Compound & Space group & Method & r2SCAN-calculated ε$_{inf}$ \\
\hline
rhombohedral LaBN$_2$ & R-3c & r²SCAN & 6.12 \\
orthorhombic HgBr$_2$ & Pnma & r²SCAN & 4.17 \\
monoclinic NaAuSe$_2$ & P2$_1$/c & r²SCAN & 8.75 \\
Ca2C3 & C2/m & r²SCAN & 6.95 \\